DFT results

| Formula | Symmetry | Case | Functional | Phonon frequency at which cumulative κ_lat reaches 50% of the total [cm⁻¹] | Phonon frequency at which cumulative κ_lat reaches 90% of the total [cm⁻¹] |
|---|---|---|---|---|---|
| triclinic Nb2Se9 | P-1, No. 2 | at 300 K | r²SCAN+rVV10 | 28 | 59 |
| orthorhombic Mg3WN4 | Pmn21, No. 31 | at 300 K | r²SCAN | 69 | 197 |
| monoclinic copper(II) uranate | P21/c, No. 14 | at 300 K | r²SCAN | 56 | 157 |
| trigonal FeGaIrO6 | P-31c, No. 163 | at 600 K | r²SCAN+U | 69 | 208 |